DFT results

We ran DFT-LDA on polar orthorhombic ZrO2 (space group Pca2_1) with 6.25% of the cations replaced by Ca and 6.25% by Mo (zero stress, single Zr28Ca2Mo2O64 SQS, single domain, axis 1 ∥ long axis, axis 3 ∥ P (fluorite reference)) (remark: not checked against measurements) and found that its d33,f of a substrate-clamped film along the c axis is -5.73 pm/V.
We ran HSE on polar orthorhombic Hf0.5Zr0.5O2 (space group Pca2_1) with 9.38% of the cations replaced by Y and 9.38% by V (zero stress, single Hf13Zr13Y3V3O64 SQS, single domain, axis 1 ∥ long axis, axis 3 ∥ P (fluorite reference)) (remark: not checked against measurements; the polar phase is strongly distorted; functionals disagree widely) and found that its d33,f of a substrate-clamped film along the c axis is -6.43 pm/V.
We ran GGA-PBEsol on wurtzite-structure GaN containing 8.33 at.% zinc and 8.33 at.% hafnium relative to total cations ((0001) film, biaxial strain ε = +2%, one Ga40Zn4Hf4N48 quasirandom cell, no domain walls) (remark: the same calculation in r2SCAN+rVV10 missed its lab check) and found that its effective thin-film piezoelectric coefficient d33,f (substrate-clamped, along the surface normal) is 5.36 pm/V.
We ran DFT-LDA on wurtzite-structure GaN containing 8.33 at.% calcium and 8.33 at.% titanium relative to total cations ((0001) film, biaxial strain ε = 0%, one Ga40Ca4Ti4N48 quasirandom cell, no domain walls) (remark: the same calculation in r2SCAN+rVV10 missed its lab check) and found that its effective thin-film piezoelectric coefficient d33,f (substrate-clamped, along the surface normal) is 3.87 pm/V.